Computed values

Zn2SSe (Cm), +3.6% shear strain between [001] and [010]; DFT-LDA (remark: doubtful: the differences between the cells may be largely numerical noise or rounding); average electron effective mass 0.13 mₑ
GaAl5P6 (Cm), (100)-plane biaxial strain: +3%, cell clamped out of plane; DFT (PBEsol); reciprocal of the direction-averaged inverse hole effective mass 0.312 mₑ; ΔE vs. the undeformed cell 20.71 meV atom⁻¹; mean in-plane normal stress in the tension-positive convention 5.150 GPa
NiTi2As2O10 (P21/c); r2SCAN meta-GGA; magnetic moment 0.13 μ_B/atom
Al2NP (P3m1), (11-20)-plane biaxial strain: +2%, cell clamped out of plane; DFT (PBE) (remark: without LO-TO splitting); highest phonon wavenumber at q = 0 (without LO–TO splitting) 600 cm⁻¹
w-BN (P63mc), +1.12% shear deformation between [1-100] and [11-20]; non-SCC DFTB (tight binding); theoretical bandgap energy 8.73 eV [experiment: unstrained BN (h-BN, P63/mmc): band gap = 5.9 eV (approximate)]
Li2CuSb (Fm-3m); vdW-DF-cx; E_f -0.25 eV per atom
PbGe9 (R3m); DFT (PBEsol); volume per atom 24.5 A^3/atom
YInAlN3 (C2/m); DFT (PBEsol); reciprocal of the direction-averaged inverse hole effective mass 0.600 mₑ
GeBi3SbTe7 (P3m1); rev-vdW-DF2; unit-cell edge length a 4.367 Å; unit-cell parameter c 23.84 Å; mass per unit volume 7.231 g/cm³; average distance from each atom to its closest neighbor 3.069 Å
L12 Fe3Ge; PET-OMat-S (machine-learned potential) (remark: without LO-TO splitting); highest phonon wavenumber at q = 0 (without LO–TO splitting) 284 cm⁻¹
Sn2Al (I4/mmm); PET-OMat-S (machine-learned potential); E_f 0.12 eV per atom
Pt2Mo-type VNi2 (Immm), -3% uniaxial strain along [010], other dimensions held; MACE-MPA-0 (machine-learned potential); ΔE vs. the undeformed cell 8.737 meV atom⁻¹; axial stress under uniaxial loading (tensile positive) -8.100 GPa
Ba4Co2Sb2O9 (Fmmm); PBE+U; magnetic moment 0.29 μ_B/atom
Mo4Se3Te5 (Pm), (001)-plane biaxial strain: -3%, cell clamped out of plane; DFT-LDA (remark: doubtful); reciprocal of the direction-averaged inverse hole effective mass 0.747 mₑ
CsBiO2 (R-3m); PBE+D3(BJ); reciprocal of the direction-averaged inverse hole effective mass 1.433 mₑ; arithmetic mean of the Voigt and Reuss shear moduli 36.12 GPa; Hill-averaged Young's modulus 92.26 GPa; elastic stiffness c11 130.7 GPa; elastic stiffness c12 44.06 GPa
TiTa8AlC6 (P-6m2); DFT (PBEsol); electronic density of states near the Fermi level (within about 0.4 eV) 0.452 states/eV per atom; spin polarisation in the vicinity of the Fermi level 2.92 %; maximum spin magnetic moment on a single atom 0.241 μ_B